{"compound": "Si3GeC2", "space_group": "Cc", "system": "(010) surface, 10.1 Å film", "method": "PBE+D3(BJ)", "electron affinity [eV]": 4.84}
{"compound": "TiZrO4(100)", "space_group": "Pmma", "system": "slab thickness = 7.8 Å", "method": "DFT-PBE", "electron affinity [eV]": 4.36}
{"compound": "InTlS2-II(11-20)", "system": "slab thickness = 7.7 Å", "method": "DFT-PBEsol", "electron affinity [eV]": 4.58}
{"compound": "wurtzite InAs(10-10)", "space_group": "P63mc", "system": "slab thickness = 14.9 Å", "method": "DFT-PBE", "electron affinity [eV]": 4.41, "lab value": "InAs (phase not stated): electron affinity 4.9 eV (vacuum-cleaved surface)"}
{"compound": "Na3HF2(100)", "space_group": "C2/m", "system": "slab thickness = 10.0 Å", "method": "SCAN", "electron affinity [eV]": 0.58}
{"compound": "o-HfO2(100)", "space_group": "Pca21", "system": "slab thickness = 10.5 Å", "method": "DFT-PBEsol", "electron affinity [eV]": 3.03, "lab value": "HfO2 (phase not stated): electron affinity 2.7 eV"}
{"compound": "AgP2BiS6", "system": "nanosheet", "method": "DFT-HSE06", "remark": "doubtful", "electron affinity [eV]": 3.92}
{"compound": "SiO2", "system": "(001) film, about 9 Å thick, with Se for the outermost O", "method": "DFT-PBE", "electron affinity [eV]": 4.05}
{"compound": "antifluorite Na2Se", "space_group": "Fm-3m", "system": "(110) surface, 9.7 Å film", "method": "DFT-PBEsol", "electron affinity [eV]": 2.56}
{"compound": "Zn2PI(11-20)", "space_group": "R3m", "system": "slab thickness = 8.1 Å", "method": "DFT-PBE", "electron affinity [eV]": 3.45}
{"compound": "CdPb3Te4(100)", "space_group": "C2/m", "system": "slab thickness = 14.6 Å", "method": "DFT-PBE", "electron affinity [eV]": 3.30}
{"compound": "CdI2", "space_group": "R-3m", "system": "nanosheet, N = 3 layers", "method": "r2SCAN+rVV10", "electron affinity [eV]": 3.88}
{"compound": "claudetite I (As2O3)", "system": "nanosheet, N = 2 layers", "method": "HSE06@PBE", "electron affinity [eV]": 1.74}
{"compound": "InAlN2", "space_group": "I-42d", "system": "(110) surface, 10.1 Å film", "method": "PBE0@PBE", "electron affinity [eV]": 3.84}
{"compound": "Ca4CTeI2(010)", "space_group": "C2/m", "system": "slab thickness = 6.2 Å", "method": "DFT-PBE", "electron affinity [eV]": 2.94}
{"compound": "low-cristobalite GaPO4(110)", "system": "slab thickness = 9.9 Å", "method": "DFT-PBE", "electron affinity [eV]": 3.95}